{"compound": "CdI2-type FeBr2", "space_group": "P-3m1", "system": "sheet, 2 layers", "method": "r2SCAN+rVV10", "mean nearest-neighbour (NN) spacing [Å]": 2.605, "z_max − z_min of the atomic positions [Å]": 9.236, "mean interlayer distance [Å]": 6.255}
{"compound": "Zr3CN2", "space_group": "P-3m1", "system": "(10-10) surface, 11.3 Å film", "method": "PBEsol", "mean nearest-neighbour (NN) spacing [Å]": 2.179, "slab thickness between the outermost nuclei [Å]": 9.944, "shortest interatomic distance d_min [Å]": 2.025}
{"compound": "hexagonal Tl3Cl2I", "space_group": "P-6m2, hexagonal", "system": "(11-20) surface, 6.9 Å film", "method": "PBE", "mean nearest-neighbour (NN) spacing [Å]": 3.061, "slab thickness between the outermost nuclei [Å]": 4.816, "shortest interatomic distance d_min [Å]": 2.849}
{"compound": "MgZn2O3", "space_group": "Imm2", "system": "(010) surface, 14.7 Å film", "method": "PBE", "mean nearest-neighbour (NN) spacing [Å]": 1.959, "slab thickness between the outermost nuclei [Å]": 12.96, "shortest interatomic distance d_min [Å]": 1.869}
{"compound": "WZ AlAs", "system": "(10-10) surface, 6.9 Å film", "method": "r²SCAN", "mean nearest-neighbour (NN) spacing [Å]": 2.396, "slab thickness between the outermost nuclei [Å]": 5.096, "shortest interatomic distance d_min [Å]": 2.354}
{"compound": "tetragonal RhCoAl2", "space_group": "P4/mmm, tetragonal", "system": "(110) surface, 6.2 Å film", "method": "PBE", "mean nearest-neighbour (NN) spacing [Å]": 2.487, "slab thickness between the outermost nuclei [Å]": 4.252, "shortest interatomic distance d_min [Å]": 2.414}
{"compound": "B1 InN", "system": "(001) surface, 9.3 Å film", "method": "PBEsol", "mean nearest-neighbour (NN) spacing [Å]": 2.302, "slab thickness between the outermost nuclei [Å]": 6.939, "shortest interatomic distance d_min [Å]": 2.298}
{"compound": "zinc-blende GaSb", "space_group": "F-43m", "system": "(110) surface, 8.6 Å film", "method": "LDA", "mean nearest-neighbour (NN) spacing [Å]": 2.614, "slab thickness between the outermost nuclei [Å]": 7.011, "shortest interatomic distance d_min [Å]": 2.602}
{"compound": "2H-WTe2", "space_group": "P63/mmc", "system": "sheet, 4 layers", "method": "rev-vdW-DF2", "mean nearest-neighbour (NN) spacing [Å]": 2.736, "z_max − z_min of the atomic positions [Å]": 24.78, "mean interlayer distance [Å]": 7.046}
{"compound": "hexagonal LiZnSb", "space_group": "P63mc, hexagonal", "system": "(11-20) surface, 6.5 Å film", "method": "LDA", "mean nearest-neighbour (NN) spacing [Å]": 2.630, "slab thickness between the outermost nuclei [Å]": 4.811, "shortest interatomic distance d_min [Å]": 2.581}
{"compound": "monoclinic ordered GaP0.5As0.5", "space_group": "C2/m, monoclinic", "system": "(110) surface, 7.6 Å film", "method": "PBE", "mean nearest-neighbour (NN) spacing [Å]": 2.379, "slab thickness between the outermost nuclei [Å]": 7.153, "shortest interatomic distance d_min [Å]": 2.133}
{"compound": "ScTaO4", "space_group": "C2/m", "system": "(001) surface, 19.5 Å film", "method": "PBEsol", "mean nearest-neighbour (NN) spacing [Å]": 1.932, "slab thickness between the outermost nuclei [Å]": 17.86, "shortest interatomic distance d_min [Å]": 1.816}